monoclinic β-Ga₂O₃ (C2/m) with 2.78% of the O atoms replaced by Br (1.6×10²¹ cm⁻³), periodic array of neutral dopants, site beside 3 Ga (1 of them tetrahedral), at the undoped r2SCAN lattice | r²SCAN (remark: the same calculation in HSE06 missed its lab check; forms that distort the whole host were lower) | change in the electron optical mass on including SOC (rigid bands of the undoped host filled with as many electrons) 0.0 %
wurtzite AlN (space group P63mc), N on Al's site, net spin 0 μB at charge +2 and 1 μB at charge +1 | HISS (remark: a lower electronic state was found; the carrier changes its orbital on the way; such barriers missed their lab check, and real ones can be far lower) | classical barrier to hole trapping by the defect in charge state +1, from configuration-coordinate curves 0.07 eV
clean (0001) surface of β-Si₃N₄, C atom (bonded to 3 H and C) of intact adsorbed acetic acid, adsorbed at a surface density of 0.67 × 10¹⁴ per cm² | HSE06 ΔSCF on r²SCAN+rVV10 geometries (remark: not checked against measurements; the surface is metastable, as it has a lower form; at best metastable, as a reacted form is lower) | BE(C 1s) − BE(C 1s, C bonded to 3 H and C in AcOH gas) -1.18 eV
the reaction cyclo[CCHCH(O)CHCHCH]* → cyclo[CCCH(O)CHCHCH]* + H* on Mo(110) | rev-vdW-DF2 (remark: this method missed its lab check) | transition-state energy relative to the adsorbed reactant 1.11 eV